Calculated properties

We ran HSE06 hybrid DFT on a substitutional osmium impurity at the silicon site (OsSi) in alpha-quartz SiO2 (P3_221) (net magnetization 3 μB (q = -1), 2 μB (q = -2), metastable geometry for q = -1) and found that its generalized coordinate change ΔQ, charge states -1/-2 is 5.77 amu^½ Å and its peak atomic displacement for the -1/-2 charge-state pair is 0.48 Å.
When a silicon vacancy defect (VSi) in sinoite (Si2N2O) (net magnetization 0 μB (q = 0), 1 μB (q = -1), metastable geometry for q = -1) is calculated with r2SCAN meta-GGA (remark: one charge is never the lowest (negative U)), the generalized coordinate change ΔQ, charge states 0/-1 is 1.37 amu^½ Å and the peak atomic displacement for the 0/-1 charge-state pair is 0.13 Å.